Simulation summary

hexagonal Mg2RuIn(0001) surface in P63/mmc, hexagonal, 12.5 Å film by DFT-HSE06 → electronic DOS in a window of about ±0.2 eV centered on the Fermi energy 0.584 states/eV per atom